Computed values

| crystal | symmetry | system | experiment | theory | ionisation energy [eV] |
|---|---|---|---|---|---|
| ordered MgSn0.5Si0.5N2 | I-4 | (100) surface plane, 4.7-Å-thick slab | - | GGA-PBEsol | 4.45 |
| hexagonal zinc sulfide | - | (11-20) surface plane, 7.6-Å-thick slab | ZnS (phase not stated): ionisation energy = 7.5 eV (photothreshold) | GGA-PBEsol | 6.21 |
| SnHfO3 | - | 2D sheet | - | optB88-vdW | 5.62 |
| ordered Ge0.4Si0.6 | C2/m | (001) surface plane, film thickness: 10.7 Å, termination: H | - | r²SCAN | 5.01 |
| Ge2Si3C3Sn2 | R3m | (11-20) surface plane, 7.3-Å-thick slab | - | GGA-PBE | 4.46 |
| Mg2SnZnO4 | I4mm | (110) surface plane, 6.5-Å-thick slab | - | GGA-PBE | 4.24 |
| zinc-blende GaAs | F-43m | (110) surface, 14.3 Å film | ionisation energy = 5.4 eV (single crystal, (110) face, cleaved surface, photoelectric yield spectra) | GGA-PBE | 4.89 |
| ordered Cd0.5Hg0.5Se0.5Te0.5 | P3m1 | (11-20) surface plane, 9.1-Å-thick slab | - | PBE0+D4 | 6.28 |
| aluminum antimonide | - | (110) surface plane, 6.5-Å-thick slab | ionisation energy = 5.22 eV (single crystal, (110) face, 2e+17 carriers per cm³, 300 K, p-type, photoemission threshold) | r²SCAN | 5.16 |
| sodium azide | C2/m | (100) surface plane, 14.8-Å-thick slab | - | DFT-LDA | 5.77 |
| aluminum nitride | - | (10-10) surface plane, 8.1-Å-thick slab | AlN (P63mc): ionisation energy = 9.5 eV (air-exposed epitaxial film, unchanged after sputter and anneal, synchrotron ARUPS) | GGA-PBEsol | 5.71 |
| Y2Si3N4O3 | P-421m | (100) surface plane, 7.6-Å-thick slab | - | WC | 4.31 |